Simulation summary

Q: What does r²SCAN give for tetragonal RuLaSi in #129 (r²SCAN geometry)?
A: The v_F (Fermi-surface average) is 3.90 ×10⁵ m/s.

Q: What does ωB97M-V//r²SCAN+rVV10 give for an inhibitor layer of chlorotrimethylsilane (bound by SiMe3Cl + H* → SiC3H9* + HCl) on amorphous Al2O3 with 7.2 OH per nm² (1.11 nm² cell) (remark: r2SCAN+rVV10 missed its lab check on layers' densities and losses; one patch of a glass that a learned potential made; the slab has a lower form)?
A: The reaction energy per additional molecule on increasing the coverage from 0 to 0.9 nm⁻² is -0.44 eV, the reaction energy per additional molecule on increasing the coverage from 0.9 to 1.8 nm⁻² is -0.46 eV, the reaction energy per additional molecule on increasing the coverage from 1.8 to 2.7 nm⁻² is -0.45 eV and the reaction energy per additional molecule on increasing the coverage from 2.7 to 3.6 nm⁻² is 0.29 eV.

Task: estimate the r²SCAN result for bulk Si (Fd-3m) containing As_Si defects at a site fraction of 1.85% (9.2×10²⁰ cm⁻³) (non-SOC calculation, ordered array of neutral impurities, host at its undoped r2SCAN lattice constants) (remark: the same calculation in HSE06 missed its lab check).
Answer: m*_e,opt 0.371 m0 and Drude plasma frequency 1.85 eV

Task: estimate the B2GP-PLYP-D3(BJ)//ωB97X-D3(BJ) result for the gas-phase dissociation InF3(NHMe2) → InF3 + HNMe2 (remark: not checked against measurements).
Answer: bond dissociation energy D_0 1.73 eV

Q: What does CCSD(T)//PBE0-D3(BJ) give for the gas-phase reaction Zn(iPr)Cl → ZnHCl + propene (remark: not checked against measurements)?
A: The enthalpy of activation, ΔH‡, at T = 298 K for one step is 215.6 kJ mol⁻¹.

Q: What does transition-state theory with Eckart tunneling on ωB97M-V//ωB97X-D3(BJ) give for the gas-phase addition pathway from MoO2Cl2 + SiH4 to MoO(SiH3)(OH)Cl2 (remark: not checked against measurements; may be far slower at low pressure)?
A: The decadic logarithm of the fraction of reactive collisions in the infinite-pressure limit at 100 °C is -28.2, the decadic logarithm of the fraction of reactive collisions in the infinite-pressure limit at 200 °C is -23.2, the decadic logarithm of the fraction of reactive collisions in the infinite-pressure limit at 300 °C is -19.9 and the decadic logarithm of the fraction of reactive collisions in the infinite-pressure limit at 400 °C is -17.5.

Task: estimate the HSE06 on r²SCAN+rVV10 geometries result for Ti-substituted Pca2₁ ZrO2, 6.25% of cation sites ((111) thin film, -3% epitaxial strain, one Zr30Ti2O64 SQS supercell, lowest unconstrained path found for ferroelectric switching of 32 f.u.).
Answer: theoretical electronic band gap (at the transition state) 4.8 eV

Task: estimate the scalar-relativistic r²SCAN result for an isolated pair of neutral Ge and Cd atoms (lowest electronic state found, the interaction energy over the bare nuclei's repulsion) (remark: not checked against measurements).
Answer: screening function at an interatomic distance of 2.4 Å -8.69e-05

Task: estimate the B3LYP-D4/C-PCM result for the aqueous oxidation of the Ge-Si bond of GeH(SiH3)F-SiH3 (a cluster model of SiGe) by peracetic acid (3 further explicit waters, etchant at 1 mol/L, multistep oxidation) (remark: this method missed its lab check; ωB97M-V's barriers for Ge and SiGe are far above those from measured etch rates).
Answer: increase in Gibbs energy at 25 °C across the pair of points setting the barrier in ωB97M-V 76.8 kJ mol⁻¹

Q: What does PW6B95-D3(BJ)//ωB97X-D3(BJ) give for HfI4 + AlH3 → HfHI3 + AlH2I (gas-phase ligand exchange) (remark: not checked against measurements)?
A: The enthalpy change of the reaction at 298 K is 43.0 kJ mol⁻¹.

Task: estimate the r²SCAN+rVV10//rev-vdW-DF2 result for CHCCHC adsorbed on the Ru(10-11) surface (remark: the same calculation in rev-vdW-DF2 missed its lab check).
Answer: ΔE_f [CH4(g)/H2(g) reference] 3.67 eV

Task: estimate the PW6B95-D3(BJ)//ωB97X-D3(BJ) result for the product complex of the gas-phase ligand exchange NbF5 + Al(N(CH3)2)3 → Nb(N(CH3)2)F4 + Al(N(CH3)2)2F (S = 0) (remark: not checked against measurements).
Answer: H_rel (298 K, separated reactants as zero) -234.8 kJ mol⁻¹

Task: estimate the LAK ΔSCF on r²SCAN geometries result for an O atom (bonded to 2 Al at 1.70 to 1.80 Å and 1 Mo at 2.37 Å; 2.4 Å into the amorphous Al2O3 from the electrode's outer plane) in a stack of amorphous Al2O3 between Mo(110) electrodes (remark: atoms' shifts narrowly missed their lab check; one small model of the interface; the stack has a lower, rebuilt form; the shift's zero is unsure by a few tenths of an eV).
Answer: O 1s BE shift (reference: mean peak position in amorphous Al2O3, 3–5.5 Å from the metal) -0.80 eV

Task: estimate the GGA-PBEsol result for orthorhombic TiSi2 in #70 (C54 crystal, b axis shortest and c longest, stretched parallel to [101], all but the axial stress relaxed).
Answer: σ_true (tension, ε = 15%) 22.6 GPa, σ_true (tension, ε = 15.8%) 22.7 GPa, σ_true (tension, ε = 17.5%) 22.3 GPa and σ_true (tension, ε = 20%) 19.4 GPa

Q: What does r²SCAN+rVV10 give for the band of the skeletal bend at Si bonded to C and three O (mixed with the antisymmetric Si-O stretch of O bonded to C and Si; one mode per cell) at the reacting site after the step O-H* + Si(nPr)(OMe)3 → O-Si(nPr)(OMe)2* + MeOH on OH-terminated amorphous SiO2 (4.1 OH nm⁻²) (supercell cross-section 1.5 nm²) (remark: one small patch, and a learned potential made the glass; the product may have lower forms)?
A: The portion of the band attributable to the stated motion is 29 %.

Task: estimate the r²SCAN-D4//ωB97X-D3(BJ) result for gaseous FeI(CO) (name: carbonyliodoiron) (remark: not checked against measurements; probably a little low, as the bonds to iodine come out too short).
Answer: vertical electron affinity (VEA) 1.34 eV and vertical detachment energy of the anion 1.59 eV